| crystal | symmetry | system | theory | remark | a_iso(²⁷Al) [MHz] | ²⁷Al anisotropic hyperfine constant b (A∥ = a + 2b) [MHz] |
|---|---|---|---|---|---|---|
| corundum (aluminium oxide) | - | Ca at the Al position adjacent to N at the O position, charge +1, spin 1/2, about C1 symmetry, nucleus: Al with 4 O at 1.75 to 2.13 Å and 1 N at 1.88 Å, 1.88 Å from the atom with the most spin | PBEsol on HSE06 geometries | this charge is never the stable one; the isotropic part lacks core polarization | -0.07 | 2.16 |
| wurtzite aluminium nitride | P63mc, no. 186 | Ca at the Al position, charge +1, spin 1, about Cs symmetry, nucleus: Al with 4 N at 1.86 to 1.91 Å, 1.91 Å from the atom with the most spin, mean of 2 alike | DFT-HSE06 | the isotropic part lacks core polarization | -12.6 | 0.48 |
| cubic yttrium(III) oxide | - | Al at the Y position adjacent to Zr at the Y position, charge 0, spin 1/2, on the Y site with 6 O at a mean 2.28 Å and the Y site with 6 O at a mean 2.28 Å, about C1 symmetry, nucleus: Al with 4 O at 1.82 to 1.86 Å, part of the defect, 3.26 Å from the atom with the most spin | r²SCAN on HSE06 geometries | the isotropic part lacks core polarization | 39.0 | 0.53 |
| ordered Hf0.5Zr0.5O2 | Pc, no. 7 | Al at the Zr position adjacent to Al at the Zr position, polar orthorhombic phase, Hf and Zr in alternate (001) planes, charge -1, spin 1/2, about C1 symmetry, nucleus: Al with 6 O at 1.87 to 2.04 Å, part of the defect, 1.87 Å from the atom with the most spin | r²SCAN on HSE06 geometries | this charge is never the stable one; the isotropic part lacks core polarization | -27.4 | 1.14 |